We ran transition-state theory on ωB97M-V//r2SCAN+rVV10 on the reaction [C4H9S]* + InMe3 → Me* + [C4H9S]InMe2 (InMe3 = trimethylindium) at a full inhibitor layer of butanethiol (bound by BuSH + OH* → C4H9S* + H2O; 3.3 per nm²) on a-HfO$_{2}$ with a surface OH coverage of 6.7 per nm² (1.19 nm² surface unit cell, gas-phase pressure of 10 Pa) (remark: not checked against measurements; from a constrained structure, not a true saddle; one patch of a glass that a learned potential made; the products lie above the transition state; with estimated vibrations) and found that its log10 of the rate constant from the adsorbed state in s⁻¹ at 250 °C is 5.7. We ran transition-state theory on optB88-vdW//r2SCAN+rVV10 on the reaction O-H* + InCp → O-In* + CpH (InCp = (cyclopentadienyl)indium) at a full inhibitor layer of aniline (bound by aniline + OH* → C6H6N* + H2O; 4.5 per nm²), less one molecule per cell, on a-Al$_{2}$O$_{3}$ with a surface OH coverage of 7.2 per nm² (1.11 nm² surface unit cell, gas-phase pressure of 10 Pa) (remark: not checked against measurements; one patch of a glass that a learned potential made; the slab has a lower form; with estimated vibrations) and found that its log10 of the net rate per site in s⁻¹ at 150 °C, for this reaction in the absence of competing ones is -3.6, its log10 of the net rate per site in s⁻¹ at 250 °C, for this reaction in the absence of competing ones is -2.9 and its log10 of the net rate per site in s⁻¹ at 350 °C, for this reaction in the absence of competing ones is -2.4. When the reaction HfCl4 → HfCl3* + Cl* at a full inhibitor layer of phenol (bound by phenol → C6H5O* + ½ H2; 2.7 per nm²) on bare (110) face of tungsten (1.48 nm² supercell) is calculated with optB88-vdW//r2SCAN+rVV10 (remark: not checked against measurements), the reaction energy with the products still adsorbed, referenced to the separated reactants is -1.23 eV. We ran transition-state theory on HSE06-D3(BJ)//r2SCAN+rVV10 on the reaction O-[C3H9Si]* + HfCl4 → O-HfCl3* + [C3H9Si]Cl at a full inhibitor layer of (dimethylamino)trimethylsilane (bound by SiMe3(NMe2) → SiC3H9* + C2H6N*; 0.7 per nm²) on dehydrated a-SiO$_{2}$ (1.4 free OH nm⁻², strained and exposed Si) (1.45 nm² surface unit cell, gas-phase pressure of 10 Pa) (remark: not checked against measurements; one patch of a glass that a learned potential made; the slab has a lower form; with estimated vibrations) and found that its log10 of the rate constant from the adsorbed state in s⁻¹ at 250 °C is -8.9. When the reaction Ru(tmm)(CO)3 → Ru(CO)3* + tmm* (Ru(tmm)(CO)3 = tricarbonyl(trimethylenemethane)ruthenium) at a full inhibitor layer of (dimethylamino)trimethylsilane (bound by SiMe3(NMe2) → SiC5H14N* + ½ H2; 1.9 per nm²), less one molecule per cell, on bare Cu(110) (1.08 nm² cell, gas at 10 Pa) is calculated with transition-state theory on optB88-vdW//r2SCAN+rVV10 (remark: not checked against measurements; from a constrained structure, not a true saddle; the product can fall back, so it assumes a further step that takes 1 s; with estimated vibrations), the log10 of the net rate per site in s⁻¹ at 150 °C, for this reaction in the absence of competing ones is 3.1, the log10 of the net rate per site in s⁻¹ at 250 °C, for this reaction in the absence of competing ones is 3.0 and the log10 of the net rate per site in s⁻¹ at 350 °C, for this reaction in the absence of competing ones is 1.0. When the reaction Ru(tmm)(CO)3 → C7H5O3Ru* + H* (by C-H scission; Ru(tmm)(CO)3 = tricarbonyl(trimethylenemethane)ruthenium) at a full inhibitor layer of (dimethylamino)dimethyl(octyl)silane (bound by SiMe2(nOct)(NMe2) → SiC12H28N* + ½ H2; 1.9 per nm²), less one molecule per cell, on bare (0001) face of ruthenium (1.57 nm² supercell) is calculated with r2SCAN+rVV10 (remark: the reference layer relaxed to a lower form), the transition-state C–H distance (reacting atoms) is 1.49 Å, the transition-state H–Ru distance (reacting atoms) is 1.67 Å and the transition-state C–Ru distance (reacting atoms) is 2.16 Å. We ran transition-state theory on HSE06-D3(BJ)//r2SCAN+rVV10 on the reaction Mo(PhEt)2 → Mo(PhEt)* + PhEt (Mo(PhEt)2 = bis(ethylbenzene)molybdenum) on Si$_{3}$N$_{4}$ (amorphous, 4.3 F and 4.3 NH per nm² of surface) (1.16 nm² surface unit cell, gas-phase pressure of 10 Pa) (remark: r2SCAN+rVV10 missed its lab check on sticking probabilities; a lower path may exist; a structure isn't fully relaxed; an upper limit; from a constrained structure, not a true saddle; its edge-sharing tetrahedra may be unusually reactive; one patch of a glass that a learned potential made; the slab has a lower form; with estimated vibrations) and found that its decadic logarithm of the reaction probability per incident molecule at 250 °C is -17.3. When the reaction Ru(acac)2(CO)2 → C12H13O6Ru* + H* (by C-H scission, with the H going to the surface's N; Ru(acac)2(CO)2 = bis(acetylacetonato)dicarbonylruthenium) at a full inhibitor layer of butanethiol (bound by BuSH → C4H9S* + ½ H2; 5.6 per nm²), less one molecule per cell, on clean TiN(100) (1.78 nm² supercell) is calculated with rev-vdW-DF2//r2SCAN+rVV10 (remark: not checked against measurements; from a constrained structure, not a true saddle; its electronic state is in doubt; the reference layer relaxed to a lower form), the activation barrier from the adsorbed state is 5.01 eV. When tricarbonyl(trimethylenemethane)ruthenium adsorbed on a full inhibitor layer of ethanol (bound by EtOH + OH* → C2H5O* + H2O; 3.4 per nm²), less one molecule per cell, on OH-terminated a-MoO$_{3}$ (4.1 OH/nm²) as a model for molybdenum native oxide (1.46 nm² supercell) is calculated with rev-vdW-DF2//r2SCAN+rVV10 (remark: not checked against measurements; one patch of a glass that a learned potential made), the energy of molecular adsorption, with negative values meaning bound is -0.56 eV. We ran transition-state theory on optB88-vdW//r2SCAN+rVV10 on the reaction MoF6 → MoF4* + F* + F* at a full inhibitor layer of aniline (bound by aniline → C6H6N* + ½ H2; 2.6 per nm²), less one molecule per cell, on bare Mo(110) (1.54 nm² cell, gas at 10 Pa) (remark: not checked against measurements; from a constrained structure, not a true saddle; with estimated vibrations) and found that its common logarithm of the rate coefficient for the reverse process (per second) at 400 °C is 13.0 and its decadic logarithm of the reaction probability per incident molecule at 400 °C is 0.0. When bis(ethylcyclopentadienyl)ruthenium adsorbed on hydroxylated rutile SnO2(110), with 4.7 terminal OH and 4.7 bridging OH per nm² (1.29 nm² cell, gas at 10 Pa) is calculated with transition-state theory on HSE06-D3(BJ)//r2SCAN+rVV10 (remark: not checked against measurements; an electron probably moves on adsorption; sensitive to the slab's thickness), the common logarithm of the fraction of sites occupied by the intact molecule at equilibrium at 250 °C, disregarding reactions is -5.5.